Simulation summary

Within ωB97X-D3(BJ), the transition state of the gas-phase insertion Sn(CH3)4 + GeH2 → Sn(GeH2CH3)(CH3)3 (singlet path) is found to have a Sn···C separation in the bond undergoing cleavage of 2.39 Å, a Mayer bond order for the Sn-C bond being cleaved of 0.58, a forming Sn–Ge bond length of 2.71 Å, a MBO(Sn···Ge) for the bond being formed of 0.54, a forming Ge–C bond length of 2.39 Å and a MBO(Ge···C) for the bond being formed of 0.53.

Within r2SCAN ΔSCF on HSE06 geometries, an O atom (bonded to 3 Al at 1.79 to 1.97 Å; 3.6 Å from the defect's centre; 2.5 Å into the amorphous Al2O3 from the interface) at an O vacancy with added 2 H (charge +2; 0.1 Å into the amorphous Al2O3 from the interface) in a stack of a-Al2O3/a-InGa3Zn2O8 stack (remark: atoms' shifts narrowly missed their lab check; one small model of the interface; includes a wider rearrangement of the stack) is found to have an O 1s binding energy shift with respect to the same atom without the defect of 0.44 eV.

Within r2SCAN, the recoil ejection of HfCl from the surface of m-HfO2(-111) surface, modified from bare by replacing O with 2 Cl (1.5 nm⁻²) (Hf at z_top − 2.49 Å (z_top = highest atom), HfCl kicked as one unit along the outward normal with its shared ligands, bonded to the surface via 6 Hf-O, 1 Hf-Cl and 1 Cl-Hf, A = 1.31 nm², T = 0 K) is found to have a mean Bader charge on the bonded Cl neighbors before the kick of -0.69 e, a mean Bader charge on the bonded Hf neighbors before the kick of 2.61 e and a mean Bader charge on the bonded O neighbors before the kick of -1.31 e.

cubic platinum dialuminide (space group No. 225) (fluorite structure, uniaxial compression along [110], other stress components relaxed) was studied in r2SCAN (remark: past the first instability in r2SCAN), where its d(Al–Al) of the most stretched bond at a compressive strain of 6% equals 3.224 Å, its d(Al–Al) of the most stretched bond at a compressive strain of 7% equals 3.278 Å, its d(Al–Al) of the most stretched bond at a compressive strain of 7.5% equals 3.306 Å and its d(Al–Al) of the most stretched bond at a compressive strain of 8% equals 3.334 Å.

InAs (space group F-43m) (under a constant hydrostatic pressure of 8 GPa, in tension along [100], other stresses relaxed, stress and strain counted from the hydrostatic state) was studied in r2SCAN, where its In-As bond length (most elongated bond of this type) under a tensile strain of 0% equals 2.552 Å, its In-As bond length (most elongated bond of this type) under a tensile strain of 1% equals 2.553 Å, its In-As bond length (most elongated bond of this type) under a tensile strain of 2.5% equals 2.556 Å, its In-As bond length (most elongated bond of this type) under a tensile strain of 5% equals 2.562 Å, its In-As bond length (most elongated bond of this type) under a tensile strain of 7.5% equals 2.569 Å and its In-As bond length (most elongated bond of this type) under a tensile strain of 10% equals 2.578 Å.

the surface reaction IrF6_ads → IrF5_ads + F_ads on Ir(211) with 7.3 × 10¹⁴ cm⁻² of preadsorbed O (1.09 nm² surface supercell) was studied in r2SCAN+rVV10//rev-vdW-DF2 (remark: the same calculation in rev-vdW-DF2 missed its lab check on clean surfaces' barriers; the layer rearranges into a higher form than its reference, and a lower one may exist), where its intrinsic activation energy of the surface step, from the adsorbed reactant equals 0.96 eV.

Within harmonic transition-state theory on RPBE//rev-vdW-DF2, HCHO* dissociating to HCO* + H* on Rh(111) at 2.5 Me-amd/nm² (1.57 nm² cell, Me-amd: N,N'-dimethylacetamidinate) is found to have a log10 of the forward rate coefficient in s⁻¹ at 200 °C of 13.0, a log10 of the forward rate coefficient in s⁻¹ at 300 °C of 13.1, a log10 of the forward rate coefficient in s⁻¹ at 400 °C of 13.1 and a log10 of the reverse rate coefficient in s⁻¹ per surface site at 300 °C, for unit coverages of the reacting species of 6.9.

interstitial Co in amorphous Zn2SiO4 (total charge +1, EF halfway between the band edges, sample mean over cells with the metal at each cell's lowest-energy site) was studied in HSE06 on r2SCAN geometries (remark: not checked against measurements; a learned potential made the glass; charge or spin leaves the guest in some cells; an electronic state is unsure), where its dissolution energy with respect to a free Co atom equals -3.80 eV.